Calculated properties

rev-vdW-DF2 run on Na adatom on free-standing monolayer h-BN (remark: the conduction band edge is a weakly bound state; such values missed their lab check) finished: transition level below conduction band (+1/0) = 2.49 eV
DD-PBE0 run on F on O's site in amorphous In-Ga-Zn oxide (In:Ga:Zn = 1:3:2), at an O site originally bonded to Ga at 1.87 Å, Ga at 1.87 Å, Ga at 1.88 Å (remark: a learned potential made the glass; not checked against measurements; one site in one model) finished: transition level below conduction band (+1/-1) = -0.11 eV
DFT-r2SCAN run on one N atom replacing one O atom in amorphous In-Ga-Zn oxide (In:Ga:Zn atomic ratio 1:1:4), O site, first-shell Zn at 1.94, 1.99, 2.01 and 2.02 Å in the undefected cell (remark: a learned potential made the glass; not checked against measurements, and a related check on crystals missed; a single hole may be bound too weakly; one site in one model; may include the glass's own relaxation; includes a lasting rearrangement of the glass) finished: transition level below conduction band (+1/0) = 0.88 eV, transition level above valence band (+1/0) = 0.38 eV
DFT-HSE06 run on F on O's site in amorphous InGaZnO4, at an O site originally bonded to Ga at 1.89 Å, Zn at 1.95 Å, In at 2.12 Å (remark: a learned potential made the glass; not checked against measurements; one site in one model) finished: transition level below conduction band (+1/-1) = -1.34 eV
DD-PBE0 run on substitutional Cl on the O site in amorphous In-Ga-O (In:Ga = 1:1), in place of an O atom that had two Ga neighbors at 1.84 and 1.86 Å and one In neighbor at 2.08 Å (remark: a learned potential made the glass; not checked against measurements; one site in one model; the ion has left its site, so it's more like an interstitial near a neutral vacancy; includes a lasting rearrangement of the glass) finished: transition level below conduction band (+1/-1) = -0.72 eV
HSE06 (relaxed in HSE06) run on one N atom replacing one O atom in amorphous In-Ga-Zn oxide (In:Ga:Zn atomic ratio 2:1:3), O site, d(O–Zn) = 1.94, 1.97 Å and d(O–In) = 2.12, 2.27 Å in the pristine structure (remark: a learned potential made the glass; not checked against measurements, and a related check on crystals missed; the RPA puts such levels lower in energy; one site in one model) finished: transition level below conduction band (+1/-1) = 0.82 eV
DD-PBE0 run on F on O's site in amorphous In-Ga-Zn oxide (In:Ga:Zn = 2:1:1), at an O site originally bonded to Ga at 1.84 Å, Zn at 1.86 Å, In at 2.14 Å (remark: a learned potential made the glass; not checked against measurements; one site in one model; includes a lasting rearrangement of the glass) finished: transition level below conduction band (+1/-1) = -0.69 eV
DD-PBE0 run on self-trapped holes (peroxide, charge state +2) in amorphous Ga-Zn-O (Ga:Zn = 2:1), on atoms up to a few Å from a valence-band-edge O atom initially bound to Ga at 1.82 Å and to Zn at 1.90 and 1.93 Å (remark: a learned potential made the glass; not checked against measurements, and a related check on crystals missed; one site in one model) finished: transition level below conduction band (+2/0) = 3.13 eV, transition level above valence band (+2/0) = 1.53 eV
DFT-r2SCAN run on amorphous In2O3 containing an H_i defect, sample #1, 180 atoms (remark: a learned potential made the glass; not checked against measurements; the RPA puts such levels lower in energy; the trap may ionise in a larger cell) finished: transition level below conduction band (+1/-1, between each charge's most stable site) = -1.18 eV
DFT-r2SCAN run on interstitial O2 in a-InGaZnO with In:Ga:Zn = 5:1:3, at a site beside a void where it rests at charge 0 as a triplet O2 molecule, with O bonded to Zn at 2.47 Å, In at 2.64 Å, and O bonded to Zn at 2.40 Å (remark: a learned potential made the glass; not checked against measurements, and a related check on crystals missed; one site in one model; in a larger cell the conduction band may take its electrons) finished: transition level below conduction band (0/-2) = 0.46 eV
HSE06 (relaxed in HSE06) run on single O2 molecule in an interstitial position in amorphous 2:1 In-Zn oxide, at a site beside a void where it rests at charge 0 as a triplet O2 molecule, with O bonded to no metal, and O bonded to Zn at 2.27 Å, Zn at 2.45 Å (remark: a learned potential made the glass; not checked against measurements, and a related check on crystals missed; one site in one model) finished: transition level below conduction band (0/-2) = 0.29 eV, transition level below conduction band (0/-1) = 0.30 eV, transition level below conduction band (-1/-2) = 0.28 eV
DFT-r2SCAN run on self-trapped-hole peroxide state (q = +2) in a-In-Ga-Zn-O with In:Ga:Zn = 3:1:1, within a few Å of an O site at E_V, initially d(O–Zn) = 1.87 Å, d(O–Ga) = 1.92 Å and d(O–In) = 2.03 Å (remark: a learned potential made the glass; not checked against measurements, and a related check on crystals missed; one site in one model) finished: transition level below conduction band (+2/0) = 0.92 eV, transition level above valence band (+2/0) = 0.02 eV
HSE06 (relaxed in HSE06) run on Cl on O's site in amorphous In-Zn oxide (In:Zn = 1:3), mean over sites (remark: a learned potential made the glass; not checked against measurements; some sites trap no further electrons; some of its traps are shallow in r2SCAN, and may ionise in a larger cell) finished: transition level below conduction band (+1/-1) = -1.27 eV
DFT-r2SCAN run on oxygen interstitial defect in a-In-Ga-O, In/Ga = 1/2, peroxo site, q = 0 geometry: d(O–Ga) = 1.95 Å, d(O–In) = 2.18 Å, d(O′–In) = 2.14 and 2.15 Å (remark: a learned potential made the glass; not checked against measurements, and a related check on crystals missed; the RPA puts such levels lower in energy; one site in one model; includes a lasting rearrangement of the glass) finished: transition level below conduction band (0/-2) = 0.86 eV
HSE06 (relaxed in HSE06) run on interstitial O in amorphous In-Zn oxide (In:Zn = 1:5), mean over sites (remark: a learned potential made the glass; not checked against measurements, and a related check on crystals missed) finished: transition level below conduction band (0/-1) = 0.32 eV, transition level below conduction band (-1/-2) = 1.11 eV, transition level above valence band (0/-2) = 1.33 eV, transition level above valence band (0/-1) = 1.75 eV, transition level above valence band (-1/-2) = 0.94 eV
HISS run on one Cl atom replacing one O atom in amorphous In-Ga-Zn oxide (In:Ga:Zn atomic ratio 2:1:2), O site with Zn–O = 1.98 Å and In–O = 2.08, 2.09 Å before defect formation (remark: a learned potential made the glass; not checked against measurements; one site in one model; the ion has left its site, so it's more like an interstitial near a neutral vacancy) finished: transition level below conduction band (+1/-1) = -0.20 eV